Calculated properties

LiIn₄F₅ (I4/m) / r2SCAN (remark: doubtful) / ⟨ε∞⟩: 6.624 / mean long-wavelength refractive index: 2.574
NiAgIn4 (P4/mmm), at 6 GPa / r2SCAN-L / V/N: 21 Å³/atom
LaTi₂Si₂N (I4/mmm) / SevenNet-l3i5 (machine-learned potential) / bulk modulus B0: 124 GPa
ScZrCuZn (P4mm) / PBEsol / elastic modulus C12: 98.24 GPa / elastic modulus C13: 93.49 GPa / elastic modulus C33: 124.8 GPa / elastic modulus C44: 39.07 GPa / maximum local spin moment: 0.117 μB / isotropically averaged Drude plasma energy: 3.244 eV
Fe3Si (Fm-3m), -1.6% uniaxial strain along [001] / LDA+SOC / calculated band gap: 0.0 eV [experimental value: unstrained Fe3Si (Fm-3m): band gap 0 eV (metallic, no gap)]
Zn₂SSe (I4̄2d), +0.5% (110) biaxial strain / Stillinger-Weber (force field) / wavenumber of the lowest-lying optical phonon at the Brillouin zone centre (negative if imaginary): 122.5 cm^-1
LuZnPO (R3̄m) / PBEsol / direction-averaged hole mass mh (harmonic mean): 0.339 m_0 / isotropic shear modulus μ (Hill approximation): 62.30 GPa / VRH Young's modulus: 158.0 GPa / elastic modulus C11: 205.3 GPa / elastic modulus C12: 82.64 GPa
Ge₂Si (Fm3̄m) / HISS / DOS near EF (about ±0.2 eV): 0.411 states/eV per atom / average electron speed at the Fermi level: 14.40 10⁵ m/s
F (C2/m), P = 4.5 GPa / LDA / calculated smallest direct gap: 1.958 eV
CaMgLi (I4mm) / SCAN / V/N: 27 Å³/atom
Pb2GaNbO6 (I4/m) / r2SCAN / E_f: -2.0 eV per atom
Rb₂VF₄ (I4/mmm), +0.5% (001) biaxial strain / WC / maximum local spin moment: 2.679 μB